First-principles data

formula  symmetry  method  remark  net spin moment [μB per atom]
Pb₂MnTeO₆  Fm3̄m, cubic  r2SCAN+U  -  0.00
MgAg3Au2  R32  DFT-r2SCAN  -  0.00
AgMg₁₅Si₈O₃₂  C2/m, monoclinic  r2SCAN0  the magnetic order is undecided  0.02
Bi₂Ta₆O₁₉  P6₃/mcm, hexagonal  DFT-r2SCAN  -  0.00
inverse spinel Zn₂SnO₄  Imma, orthorhombic  r2SCANh  -  0.00
KSrBi₂  P4/mmm, tetragonal  DFT-r2SCAN  -  0.00
CuHg₂InSe₄  Cm, monoclinic  DFT-r2SCAN  -  0.00
La₃BeScS₇  P6₃, hexagonal  DFT-r2SCAN  -  0.00
CaZrTi₂O₇  P1̄, triclinic  DFT-r2SCAN  -  0.00
FeCo4Ni4  I4/mmm  DFT-r2SCAN  -  1.43
Fe₄Co₃Si₃  R3m, rhombohedral  DFT-r2SCAN  -  1.10
SrRh4Sb12  Im-3  DFT-r2SCAN  -  0.00
ZnBeO₂  Pna2₁, orthorhombic  DFT-HSE06  -  0.00
Ta₃Sb₅O₁₅  Pnc2, orthorhombic  r2SCAN+rVV10  -  0.00
Pd₁₅MoSe₃₂  P1̄, triclinic  DFT-r2SCAN  the magnetic order is undecided  0.06
InNbO₄  C2/m, monoclinic  DFT-HSE06  -  0.00
Mg7Ni16SnO32  I-42m  r2SCAN+U  the magnetic order is undecided  0.32
Fe13O15  P-1  r2SCAN+U  -  0.00
Rh₃Ge  I4/mcm, tetragonal  DFT-r2SCAN  -  0.00
Sc₃Al₅O₁₂  Ia3̄d, cubic  DFT (LDA)  -  0.00
YAgSe₂  P2₁2₁2₁, orthorhombic  r2SCAN+rVV10  -  0.00
Mg₂HgCdS₄  I4̄2m, tetragonal  DFT-HSE06  -  0.00
Ca5VO6  C2/m  DFT-r2SCAN  -  0.00
RhCuGa₂  Cmme, orthorhombic  DFT-r2SCAN  -  0.00